First-principles data

| Compound | Space group | Method | Atomic volume [Å³/atom] |
|---|---|---|---|
| Ti3Cl2 (titanium chloride) | P-3m1 | rev-vdW-DF2 | 18 |